Zn solutes at the symmetric Σ7 (21-30)[0001] tilt boundary in hcp Ru, on Ru sites, solute coverage 3.28 atoms/nm² | PBEsol + Landauer transport (remark: the same calculation in r2SCAN missed its lab check on pure metals' clean boundaries; may not be converged) | ΔγGB (specific resistance change from the clean GB) 0.211 fΩ m² | specific resistance 0.790 fΩ m² | electron reflection coefficient R (mean) 53.5 % | G/A (Landauer) 0.6773 ×10¹⁵ S/m²
gas-phase reaction Rh(Me-amd)(C2H4)2 + NH3 → Rh(NH2)(C2H4)2 + HMe-amd, Me-amd: N,N'-dimethylacetamidinato | ωB97M-V//PBE0-D3(BJ) (remark: not checked against measurements; the saddle lies below the separated products; the barrier from the reactants' complex may be much higher) | enthalpy of activation at 298 K (one step, relative to separated reactants) 1.5 kJ mol⁻¹ | GTS − ΣG(separated reactants) at 298 K and 1 bar, one step 56 kJ mol⁻¹ | GTS − ΣG(separated reactants) at 500 K and 1 bar, one step 92 kJ mol⁻¹ | GTS − ΣG(separated reactants) at 700 K and 1 bar, one step 127 kJ mol⁻¹
free-standing (110)-cut membrane of rutile-structured TiO2 (P42/mnm) comprising 4 cationic layers, double-sided adsorption, 2 NH3 per side per (2×1) cell of 38 Å² | r2SCAN+rVV10 (remark: not checked against measurements; these methods wrongly put other TiO2 phases below rutile) | ΔE vs. bulk rutile (P42/mnm) + free NH3 at 0 K 12.3 meV per cation
amorphous 3:1:1 indium-gallium-zinc oxide, O atom (bonded to 3 In and 1 Zn at 2.06 to 2.36 Å), undefected host, quenched structure no. 1 | r2SCAN with semicore states (remark: such values missed their lab check; a learned potential made the glass) | ¹⁷O quadrupole coupling C_Q (eQV_zz/h) 2.07 MHz
monoclinic hafnium(IV) oxide (P21/c, no. 14), hydrogen-nitrogen pair (H_i–N_O), charge +1, spin 1/2, on the O site with 3 Hf at a mean 2.08 Å, about C1 symmetry, nucleus: N with 1 H at 1.03 Å and 3 Hf at 2.17 to 2.50 Å, part of the defect and with the most spin | DD-PBE0 on HSE06 geometries (remark: this charge is never the stable one; the sign means little, as η is near 1) | quadrupolar coupling constant CQ for nitrogen-14 4.87 MHz
free-standing rs-AlN(100) (bulk space group Fm-3m, thickness of 4 cation layers), adsorbate-free | r2SCAN+rVV10 (remark: not checked against measurements) | mean cation–anion bond length in cation layer 1 (numbered from the surface, average of the two faces) 2.011 Å | mean cation–anion bond length in cation layer 2 (numbered from the surface, average of the two faces) 2.021 Å
sulfur adatom on a free-standing trigonal-prismatic (2H) WSe2 monolayer | dielectric-dependent range-separated hybrid r2SCAN (remark: the same atoms are lower as another defect; a charge is only barely stable; such values missed their lab check) | transition level ε(−/0) measured from the VBM 2.53 eV | transition level ε(−/0) measured down from the CBM 0.05 eV | Fermi-level position of the 0/-1 charge-state transition, with the vacuum level as zero -3.24 eV
2D SnS (monolayer, SnS prototype), fixed-cell homogeneous polarization reversal path at a biaxial strain of +1% | HSE06 on r2SCAN+rVV10 geometries (remark: not checked against measurements; not at this method's own saddle) | energy barrier for polarization reversal 103.07 meV per 4-atom cell